Computed values

When a Mg-on-Si substitution (Mg_Si) in beta-trisilicon tetranitride (space group #176) (charge -1, spin 1/2, about Cs symmetry, nucleus: Si with 4 N at 1.73 Å, 4.17 Å from the atom with the most spin, mean of 2 alike) is calculated with r2SCAN on HSE06 geometries (remark: the isotropic part lacks core polarization), the isotropic HFCC of ²⁹Si is 1.24 MHz and the b(²⁹Si) (A∥ = a + 2b) is -0.20 MHz.
We ran PBEsol on HSE06 geometries on a Mg-on-Si substitution adjacent to an interstitial H atom (Mg_Si–H_i) in 4H-carborundum (space group #186) (4H polytype, charge +1, spin 1, on the quasi-cubic site of Si, about Cs symmetry, nucleus: Si with 4 C at 1.87 to 1.89 Å, 1.87 Å from the atom with the most spin, mean of 2 alike) (remark: the isotropic part lacks core polarization) and found that its isotropic HFCC of ²⁹Si is 6.54 MHz and its b(²⁹Si) (A∥ = a + 2b) is -0.61 MHz.
We ran r2SCAN on HSE06 geometries on an interstitial Ir atom (Ir_i) in diamond cubic elemental silicon (charge 0, spin 1/2, about Cs symmetry, nucleus: Si with 4 Si at 2.33 to 2.37 Å, 2.33 Å from the atom with the most spin) (remark: the isotropic part lacks core polarization) and found that its isotropic HFCC of ²⁹Si is 7.51 MHz and its b(²⁹Si) (A∥ = a + 2b) is 0.58 MHz.
When an oxygen–silicon divacancy (Vac_O–Vac_Si) in α-quartz silicon dioxide (charge +1, spin 1/2, about C1 symmetry, nucleus: Si with 4 O at 1.58 to 1.89 Å, 2.84 Å from the atom with the most spin) is calculated with PBEsol on HSE06 geometries (remark: this charge is never the stable one; the isotropic part lacks core polarization), the isotropic HFCC of ²⁹Si is 10.2 MHz and the b(²⁹Si) (A∥ = a + 2b) is -1.11 MHz.
We ran hybrid DFT (HSE06) on a F-on-O substitution adjacent to a vacant Si site (F_O–Vac_Si) in sinoite (disilicon dinitride oxide) (charge -1, spin 1, about C1 symmetry, nucleus: Si with 1 O at 1.62 Å and 3 N at 1.69 to 1.74 Å, 3.41 Å from the atom with the most spin) (remark: the isotropic part lacks core polarization) and found that its isotropic HFCC of ²⁹Si is 17.2 MHz and its b(²⁹Si) (A∥ = a + 2b) is -0.93 MHz.